| Formula | Case | Method | Average Bader charge of Mg [e] | Average Bader charge of Hf [e] | Average Bader charge of O [e] |
|---|---|---|---|---|---|
| magnesium-doped HfO2, antipolar orthorhombic phase (Pbca), 3.12% of cation sites doped, 1.56% of oxygen sites vacant as compensation | film constrained in plane to the (111) net of the polar phase, biaxially strained by -2%, own lowest-energy orientation, alloy modeled by one Hf31MgO63 SQS | r2SCAN+rVV10 | 1.76 | 2.72 | -1.37 |